Q: What does r2SCAN + spin-orbit coupling give for C2H3O3PPb (R-3)?
A: The spin splitting ΔE_VB is 0.00 meV, the valence-band spin-splitting coefficient α is 0.00 eV Å, the conduction-band spin splitting Δ_c is 0.00 meV and the spin-splitting parameter α of the conduction band is 0.00 eV Å.

Q: What does r2SCAN+rVV10 give for Sr2AlSnSe5 (No. 36)?
A: The ρ × λ (worst axis) is 86.5 ×10⁻¹⁶ Ω m².